Simulation summary

r²SCAN+rVV10 gives the (010) surface of Ba3Si2As4 (C2/c) (ending in Ba over Ba and 2 As) a surface energy of 0.73 J/m2.

r²SCAN with HSE06 band edges predicts that a Cl_S center in cobalt sulfarsenide (CoAsS) (#31) (under the most favorable growth conditions for the defect) (remark: further charges may be stable) has a formation energy E_f of the defect with charge +1 for a Fermi level at the top of the valence band of 1.16 eV and a formation energy E_f of the defect with charge 0 for a Fermi level at the top of the valence band of 1.95 eV.

r2SCAN meta-GGA gives an YWN3(010) slab (#40) (top layer N, then W, from the bulk band edges) an IP of 5.78 eV.

r2SCAN meta-GGA gives a Cu2SiSe2S(110) slab (#36) (top layer SiSeS, then Cu, from the bulk band edges) an electron affinity χ of 4.07 eV.

DD-RSH-CAM predicts that a F_O center in rutile germania (#136) (remark: further charges may be stable) has a transition level ε(1+/0) measured from the VBM of 5.18 eV and a transition level ε(1+/0) measured down from the CBM of 0.02 eV.

r2SCAN meta-GGA gives a nearest-neighbor Mg_C–As_C pair in cubic diamond (carbon) a transition level ε(1+/0) measured from the VBM of 1.88 eV and a transition level ε(0/1−) measured from the VBM of 2.80 eV.

r2SCAN meta-GGA gives a (11-1) slab of Ba5Nb2O9(O2) (#15) (top layer O, then Ba3O4) a calculated E_gap at the surface of 0.00 eV.

r²SCAN on a learned potential's paths gives calcium vacancy (V_Ca) diffusion in sodalite-type tetracalcium trialuminate (ion charge: 2, path: the easiest) an activation energy for migration of 1.83 eV.

r2SCAN meta-GGA predicts that a Cs3PuO4(OH)2·3H2O(11-1) slab (#15) (top layer H, then 2 Cs) has a local moment on the plutonium atoms nearest the surface of 0.94 μ_B.

r2SCAN meta-GGA predicts that a B2 RhIn(110) slab (top layer RhIn, then RhIn) has a vertical relaxation of surface rhodium (negative towards the centre of the slab) of -0.16 angstrom and a vertical relaxation of surface indium (negative towards the centre of the slab) of 0.18 angstrom.

r2SCAN meta-GGA predicts that a Zr6CO(10-10) slab (#155) (top layer Zr6CO, then Zr6CO) has a workfunction of 3.09 eV.

r2SCAN meta-GGA predicts that the (11-1) surface of Ga3AlN4 (Cm) (ending in GaAlN2 over Ga2N2, from the bulk band edges) has an electron affinity χ of 3.08 eV.

r²SCAN with HSE06 band edges gives a Ta_i center in LaTa3O9 (#12) (remark: further charges may be stable) a number of unpaired electrons in the +5 charge state of 0.00 and a number of unpaired electrons in the +4 charge state of 1.

r²SCAN+rVV10 predicts that ZnBrCl (#25) has a calculated E_g^dir of 3.57 eV.

r²SCAN with HSE06 band edges predicts that a Mg_Dy center in DyBi2O4I (#123) (remark: 4f levels left out) has a transition level ε(0/1−) measured from the VBM of 0.01 eV and a transition level ε(0/1−) measured down from the CBM of 2.15 eV.

r2SCAN meta-GGA predicts that a Tm2Mo3Si4(100) slab (#14) (top layer Si, then Tm) has a surface energy of 1.79 J/m2.